Computed values

AsCrSr in P6<sub>3</sub>/mmc, no. 194 by r²SCAN => ρ 4.74 g/cm³, energy relative to competing phases 167 meV/atom, cohesion energy 3.41 eV atom⁻¹, density of states at the Fermi energy 0.14 per eV per atom
Fe<sub>5</sub>Th in P6/mmm, no. 191 by GGA-PBE => ρ 9.48 g/cm³, energy relative to competing phases -7 meV/atom, cohesion energy 5.19 eV atom⁻¹, density of states at the Fermi energy 1.14 per eV per atom
In<sub>7</sub>Sc in Fm-3m, no. 225 by r²SCAN => ρ 7.15 g/cm³, cohesion energy 2.75 eV atom⁻¹, density of states at the Fermi energy 0.49 per eV per atom
LaMgPtSn in F-43m, no. 216 by GGA-PBE => ρ 8.68 g/cm³, cohesion energy 4.21 eV atom⁻¹, density of states at the Fermi energy 0.53 per eV per atom
Ag<sub>2</sub>K<sub>3</sub>O<sub>4</sub> in C2/m, no. 12 by r²SCAN => ρ 3.72 g/cm³, energy relative to competing phases 34 meV/atom, cohesion energy 3.07 eV atom⁻¹
In<sub>6</sub>O<sub>12</sub>Re in R-3, no. 148 by r²SCAN => ρ 7.58 g/cm³, energy relative to competing phases 43 meV/atom, cohesion energy 4.74 eV atom⁻¹
Cl<sub>6</sub>Cr<sub>2</sub>Cs in Cm, no. 8 by r2SCAN+U => ρ 2.66 g/cm³, energy relative to competing phases 31 meV/atom
AlBeGaO<sub>4</sub> in R3m, no. 160 by r²SCAN => ρ 4.52 g/cm³, energy relative to competing phases 125 meV/atom, cohesion energy 5.75 eV atom⁻¹
vanadium phosphorus trisulfide (VPS<sub>3</sub>) in C2/m, no. 12 by r2SCAN+rVV10 => ρ 3.07 g/cm³, energy relative to competing phases -42 meV/atom, cohesion energy 4.33 eV atom⁻¹
CuEuTe<sub>3</sub>Tm in Cmcm, no. 63 by GGA-PBE => ρ 7.36 g/cm³, energy relative to competing phases -5 meV/atom
CsO<sub>6</sub>OsTe in P4<sub>1</sub>22, no. 91 by r2SCAN+rVV10 => ρ 6.91 g/cm³, energy relative to competing phases -30 meV/atom, cohesion energy 4.62 eV atom⁻¹
NbO<sub>6</sub>RhSr<sub>2</sub> in P2<sub>1</sub>/c, no. 14 by r²SCAN => ρ 6.20 g/cm³, energy relative to competing phases -35 meV/atom, cohesion energy 5.93 eV atom⁻¹
VBe2 in Fd-3m by r²SCAN => ρ 3.95 g/cm³, energy relative to competing phases -55 meV/atom, cohesion energy 4.34 eV atom⁻¹, density of states at the Fermi energy 0.53 per eV per atom; vs expt.: VBe2 (P63/mmc): density 3.8 g/cm³
AlMn<sub>2</sub>NaO<sub>6</sub> in C2/m, no. 12 by r2SCAN+rVV10 => ρ 4.12 g/cm³, energy relative to competing phases 64 meV/atom, cohesion energy 5.24 eV atom⁻¹
CuCoF6 in P-1 by r2SCAN+U => ρ 4.27 g/cm³, energy relative to competing phases 1 meV/atom
Th2N2Te in I4/mmm by GGA-PBE => ρ 9.27 g/cm³, energy relative to competing phases -340 meV/atom, cohesion energy 6.92 eV atom⁻¹; vs expt.: density 9.44 g/cm³ (U2N2Sb type, X-ray density, X-ray diffraction)